Pb3O4 [Pbam], holes
functional: r²SCAN + SOC
thermoelectric power (TEP) at 300 K with doping of 1e+18 per cubic centimetre: 422 μV/K
thermoelectric power (TEP) at 300 K with doping of 1e+19 per cubic centimetre: 230 μV/K
thermoelectric power (TEP) at 300 K with doping of 1e+20 per cubic centimetre: 79 μV/K
thermoelectric power (TEP) at 300 K with doping of 1e+21 per cubic centimetre: 37 μV/K

Zn2SnGeN4 [I-4, No. 82], electrons
functional: r²SCAN + SOC
thermoelectric power (TEP) at 300 K with doping of 1e+18 per cubic centimetre: -235 μV/K
thermoelectric power (TEP) at 300 K with doping of 1e+19 per cubic centimetre: -84 μV/K
thermoelectric power (TEP) at 300 K with doping of 1e+20 per cubic centimetre: -24 μV/K

Mg2ZnN2 [I4/mmm, No. 139], holes
functional: r²SCAN + SOC
remark: The undoped crystal's own electrons and holes change the coefficient by 10 μV/K or more up to 10¹⁸ per cm³ at 600 K and up to 10¹⁹ at 900 K, and the second set's often at heavier doping and lower temperature too. Those values, of which some even have their sign reversed, hang on the gap, and on giving electrons and holes the same relaxation time. r2SCAN usually makes a gap too narrow. HSE06 gives these bands a gap of 1.33 eV
thermoelectric power (TEP) at 300 K with doping of 1e+18 per cubic centimetre: 686 μV/K
thermoelectric power (TEP) at 300 K with doping of 1e+19 per cubic centimetre: 488 μV/K
thermoelectric power (TEP) at 300 K with doping of 1e+20 per cubic centimetre: 291 μV/K
thermoelectric power (TEP) at 300 K with doping of 1e+21 per cubic centimetre: 113 μV/K

wollastonite (CaSiO3) [P-1, No. 2], electrons
functional: HSE06 + SOC
thermoelectric power (TEP) at 300 K with doping of 1e+18 per cubic centimetre: -401 μV/K
thermoelectric power (TEP) at 300 K with doping of 1e+19 per cubic centimetre: -211 μV/K
thermoelectric power (TEP) at 300 K with doping of 1e+20 per cubic centimetre: -67 μV/K